Calculated properties

Formula, Symmetry, experimental value, Theory, Enthalpy of formation [eV/atom]
NH₄InBr₄, No. 88, -, r²SCAN+rVV10, -0.8
La₃NiSi₃, No. 44, -, r²SCAN, -0.8
TaFeRuAl, No. 216, -, r²SCAN, -0.5
Rb₂AgSn₃S₈, No. 160, -, r²SCAN+rVV10, -0.7
RaWO₄, No. 88, -, r²SCAN, -2.8
Rb₂KAl₃F₁₂, No. 166, -, r²SCAN, -3.6
RbTlUBr₆, No. 163, -, r²SCAN+U, -1.6
NaW₂O₂F₉, No. 13, -, r²SCAN+rVV10, -2.9
NaMgCrCl6, P-31c, -, r²SCAN+U, -1.8
Eu₂(CN₂)Br₂, No. 12, -, r²SCAN, -1.6
AgBiGe₂S₆, No. 15, -, r²SCAN, -0.3
BNH2Br2, Cmc21, -, r²SCAN+rVV10, -0.7
CaFe₂In₃, No. 63, -, r²SCAN, 0.0
Sr4Ag9In13, P-6m2, -, r²SCAN, -0.3
BaNiRhCu, No. 160, -, r²SCAN, -0.1
U₅Ge₄, No. 193, -, r²SCAN, -0.4
K₂Sc₂Bi₂Se, No. 139, -, r²SCAN+rVV10, -1.0
NaTlLaCl₅, No. 15, -, r²SCAN+rVV10, -2.2
Ni3AuN, Pmmm, -, r²SCAN, 0.1
La₂Co₃IrSi₄, No. 115, -, r²SCAN, -0.8
K₃AsSe₃, No. 198, -, r²SCAN+rVV10, -1.1
lukechangite Na₃Ce₂(CO₃)₄F, -, -, r²SCAN+U, -2.4
BaLa4Se6, Cmcm, -, r²SCAN+rVV10, -2.3
Ca₈IrBi₂, No. 12, -, r²SCAN, -0.5
Cs₂PtH₄F₁₀, No. 14, -, r²SCAN, -2.1
PbSF, Cmce, -, r²SCAN+rVV10, -1.5
Sr2Au4Zn3Ge, P-4m2, -, r²SCAN, -0.5
Li₂EuSiSe₄, No. 121, -, r²SCAN, -1.4
KMgPuBr₆, No. 163, -, r²SCAN+U, -1.9
MgCr2O4, Fd-3m, formation enthalpy -1778 kJ/mol (298 K), r²SCAN+U, -2.6
Mn₂Ga₂Se₅, No. 164, -, r²SCAN+rVV10, -0.8
La₂Ni₁₆Cu, No. 160, -, r²SCAN, -0.1